GeSi₁₁ (space group C2) was studied in PET-OMAD-S (machine-learned potential) (remark: without LO-TO splitting), where its highest zone-center phonon equals 501 cm⁻¹.
fcc Au was studied in PET-OMat-S (machine-learned potential), where its shear modulus (Hill average) equals 2.76 GPa, its Young's modulus (Hill average) equals 8.23 GPa, its elastic constant C11 equals 132.7 GPa, its elastic constant C12 equals 130.8 GPa and its elastic constant C44 equals 5.35 GPa. In experiments on it, the shear modulus is 28.5 GPa (polycrystal, hard-drawn), the Young's modulus is 79 GPa (annealed), the C11 is 192.44 GPa (single crystal, 296.5 K), the C12 is 162.98 GPa (single crystal, 296.5 K) and the C44 is 42 GPa (cubic, single crystal, 296.5 K).
MgPb2S2Se (space group Imm2) (-1.5% biaxial strain in the (001) plane) was studied in DFT-PBEsol, where its electron effective mass equals 0.22 electron masses.
PbSi₆C₇ (space group R3m) was studied in MACE-MPA-0 (machine-learned potential), where its formation energy equals 0.05 eV per atom.